Calculated properties

| Compound | Symmetry | Case | Method | Remark | Result |
|---|---|---|---|---|---|
| Pd2Si | P31m | Li substituting for Si (site 2 of 2), 1 in 9 | DFT-PBEsol | doubtful | substitution energy 1.19 eV |
| AlCu4(001) surface | No. 11 | t_film = 12.7 Å | DFT-r2SCAN | - | density of states within about 0.2 eV of the Fermi level 0.364 states/eV per atom |
| Mg4ScRh5 | P4/mmm | (110) surface, 4.4 Å film | DFT-PBEsol | - | density of states within about 0.2 eV of the Fermi level 1.059 states/eV per atom |
| Zn2RuHf3(110) surface | No. 123 | t_film = 9.1 Å | N12 | - | density of states within about 0.2 eV of the Fermi level 0.764 states/eV per atom |
| ZrLi2Na2S4 | No. 12 | - | DFT-HSE06 | - | density 2.456 g/cm³; mean distance to the nearest neighbour 2.487 Å; lattice constant a 13.31 Å; lattice constant b 3.833 Å; lattice constant c 9.679 Å; β of the conventional cell 130.1 ° |
| La6Sb3As2Te | No. 12 | - | DFT-HSE06 | - | density of states within about 0.4 eV of the Fermi level 0.205 states/eV per atom |
| Hf2La2O5Se2(101) surface | No. 139 | t_film = 12.0 Å | r2SCAN+rVV10 | - | surface energy 1.14 J/m² |
| GaNiRuMg | No. 216 | neutral antisite Ni on the Ru sublattice, 32-atom supercell | DFT-r2SCAN | - | mean outward shift of the defect site's first shell of neighbours -0.018 Å; largest shift of a host atom 0.041 Å |
| Cu2MnRb2Te4 | No. 12 | - | DFT-HSE06 | - | magnetic moment 0.39 μB per atom |
| stannite SnHgCu2Se4 | - | Nb incorporated on the Sn sublattice, 1-in-4 replacement | DFT-PBEsol | - | theoretical gap between filled and empty levels 0.000 eV |
| CuSe2Cl | No. 14 | 2D sheet, 1-layer | PBEsol+D3 | - | ionization energy 5.53 eV |
| Al4CoRh5(110) surface | No. 123 | t_film = 8.3 Å | DFT-r2SCAN | - | density of states within about 0.2 eV of the Fermi level 0.532 states/eV per atom; spin polarisation near the Fermi level -18.19 %; largest spin moment on one atom 2.306 μB |
| TiMnFeAl | F-43m | - | DFT-PBEsol | - | density of states within about 0.2 eV of the Fermi level 0.945 states/eV per atom; mean Fermi velocity 1.726 10⁵ m/s; spin polarisation near the Fermi level -92.82 %; shear modulus (Hill average) 95.71 GPa; Young's modulus (Hill average) 245.6 GPa; elastic constant C11 281.0 GPa |
| Zr3GeO8 | No. 121 | Ag incorporated on the Ge sublattice, 1-in-4 replacement | DFT-r2SCAN | - | substitution energy 8.20 eV |
| CsBa2Nb3O10 | P4/mmm | neutral Ba vacancy, 32-atom cell, from the pure elements | DFT-HSE06 | doubtful: it includes the strain energy of another functional's geometry | formation energy 10.15 eV |
| Sn4Pt4Ba3 | No. 121 | La incorporated on the Ba sublattice, 1-in-9 replacement | r2SCAN+SOC | doubtful: it includes the strain energy of another functional's geometry | substitution energy -0.35 eV |
| gold | No. 229 | - | DFT-r2SCAN | - | density of states within about 0.2 eV of the Fermi level 0.270 states/eV per atom; mean Fermi velocity 14.68 10⁵ m/s |
| BiCuYb(10-10) surface | No. 186 | t_film = 4.0 Å | DFT-PBEsol | doubtful | density of states within about 0.2 eV of the Fermi level 2.881 states/eV per atom |
| Mo5Sc(100) surface | No. 12 | t_film = 9.6 Å | DFT-r2SCAN | - | surface energy 3.14 J/m² |
| InTi2 | No. 194 | - | mTASK | - | density of states within about 0.2 eV of the Fermi level 0.885 states/eV per atom |
| Ni9Si2Sb | P4/mmm | - | rVV10 | - | elastic constant C33 273.9 GPa; elastic constant C44 99.04 GPa; Poisson's ratio (Hill average) 0.305 |
| Cu4Ag2Pt | No. 160 | - | EAM (force field) | - | volume 13.9 Å³ per atom |
| ScGeTe3 | No. 11 | 2D sheet, 2 monolayers | DFT-r2SCAN | - | density of states within about 0.2 eV of the Fermi level 0.360 states/eV per atom |
| Mo2SeTe3 | P2/m | sheet, 1 layer | DFT-r2SCAN | doubtful: it includes the strain energy of another functional's geometry | formation energy -0.38 eV per atom |